Simulation summary

## (0001) surface of α-Al$_2$O$_3$, hydroxylated with 15.3 bridging OH per nm², reaction O-H* + WCl6 → O-WCl5* + HCl (first ligand exchange), computational cell spanning 1.37 nm^2
HSE06-D3(BJ)//r2SCAN+rVV10 results
calculated gap of the thin slab with its surface states (before the step): 5.65 eV
highest occupied level of the slab (before the step, relative to vacuum): -6.32 eV
lowest unoccupied level of the slab (before the step, relative to vacuum): -0.67 eV

## (10-10) face of GaN with one F adsorbed on each topmost Ga site and one H on each topmost N site, etch step *GaF + *NH + HF(g) + HF(g) → *GaF-F + *NH-H + HF(g) (HF splitting its H-F bond over GaF and NH, with a second HF as the proton's relay), lateral cell size: 0.99 nm²
HSE06-D3(BJ)//r2SCAN+rVV10 results
remark: the saddle covers only a later part of the step
calculated gap of the thin slab with its surface states (at the transition state): 3.84 eV

## Br-terminated Si(100)-(2×1) (one Br per dimer atom), etch step (*Si)SiBr3 + Cl2(g) → *SiCl + SiBr3Cl(g) (Cl2 breaking the last Si-Si back bond; once the site has reacted with 2 Br2), lateral cell size: 1.18 nm²
HSE06-D3(BJ)//r2SCAN+rVV10 results
remark: includes the strain of a crowded layer; its k-points omit Γ, so the gap may be too wide
calculated gap of the thin slab with its surface states (before the step): 2.04 eV
highest occupied level of the slab (before the step, relative to vacuum): -6.44 eV
lowest unoccupied level of the slab (before the step, relative to vacuum): -4.39 eV

## amorphous SiO2 with 1.4 free OH per nm², etch step (*O)2Si(OH)2 + H2O(g) → (*O)Si(OH)3 + *OH (H2O breaking the Si-O back bond, with a neighbouring group of the surface as the proton's relay; once the site has reacted with 1 H2O), at the Si that starts bonded to O at 1.61, O at 1.62, O at 1.63 and O at 1.63 Å, whose 1.63 Å bond breaks, 1.45 nm² cell
HSE06-D3(BJ)//r2SCAN+rVV10 results
remark: one patch of a glass that a learned potential made; one site of one small amorphous model; the surface is metastable, as it has a lower form
calculated gap of the thin slab with its surface states (before the step): 6.86 eV
highest occupied level of the slab (before the step, relative to vacuum): -8.57 eV
lowest unoccupied level of the slab (before the step, relative to vacuum): -1.71 eV
calculated gap of the thin slab with its surface states (with the products adsorbed): 6.97 eV

## Ge(110):H (1 H per top Ge), etch step (*Ge)(*GeH)2GeI + HI(g) → (*GeH)2GeI2 + *GeH (HI breaking the Ge-Ge back bond), lateral cell size: 1.36 nm²
HSE06-D3(BJ)//r2SCAN+rVV10 results
remark: its k-points omit Γ, so the gap may be too wide; other bonds change too
calculated gap of the thin slab with its surface states (with the products adsorbed): 2.21 eV

## hydroxylated monoclinic HfO$_2$(-111), with 2.3 terminal OH and 2.3 bridging OH per nm², reaction O-H* + Ge2H6 → O-GeH3* + GeH4 (first ligand exchange; GeH3 = germyl), computational cell spanning 1.31 nm^2
HSE06-D3(BJ)//r2SCAN+rVV10 results
calculated gap of the thin slab with its surface states (before the step): 5.93 eV
highest occupied level of the slab (before the step, relative to vacuum): -7.75 eV
lowest unoccupied level of the slab (before the step, relative to vacuum): -1.82 eV
calculated gap of the thin slab with its surface states (after the step, with any gaseous product gone): 5.79 eV
highest occupied level of the slab (after the step, with any gaseous product gone, relative to vacuum): -7.49 eV
lowest unoccupied level of the slab (after the step, with any gaseous product gone, relative to vacuum): -1.70 eV

## hydrogen-covered AlN(000-1), neutral Sc atom on Al's site, three in four outer atoms covered by H, A = 1.00 nm²
HSE06-D3(BJ)//r2SCAN+rVV10 results
remark: its k-points omit Γ, so the gap may be too wide
calculated gap of the thin slab with its surface states (with Sc in the second atomic layer): 3.86 eV
highest occupied level of the slab (with Sc in the second atomic layer, relative to vacuum): -4.53 eV
lowest unoccupied level of the slab (with Sc in the second atomic layer, relative to vacuum): -0.67 eV
calculated gap of the thin slab with its surface states (with Sc in the fourth atomic layer): 3.73 eV
highest occupied level of the slab (with Sc in the fourth atomic layer, relative to vacuum): -4.39 eV
lowest unoccupied level of the slab (with Sc in the fourth atomic layer, relative to vacuum): -0.65 eV

## hydroxylated wurtzite-phase ZnO(0001) surface, with 5.6 bridging OH per nm², reaction O-H* + SiCl4 → O-SiCl3* + HCl (first ligand exchange), computational cell spanning 1.08 nm^2
r2SCAN+rVV10 results
remark: other bonds change too; the polar slab has an unscreened field
calculated gap of the thin slab with its surface states (after the step, with any gaseous product gone): 1.59 eV

## bare β-Si$_3$N$_4$(0001) slab, etch step NF3(g) → 3 F (each on 1 Si) + N (on 1 N), with the surface's Si-N parted, and Si-N and Si-N formed (NF3 breaking its N-F bond), lateral cell size: 1.50 nm²
HSE06-D3(BJ)//r2SCAN+rVV10 results
remark: the surface is metastable, as it has a lower form
calculated gap of the thin slab with its surface states (before the step): 3.77 eV
highest occupied level of the slab (before the step, relative to vacuum): -6.76 eV
lowest unoccupied level of the slab (before the step, relative to vacuum): -2.99 eV
calculated gap of the thin slab with its surface states (with the products adsorbed): 2.88 eV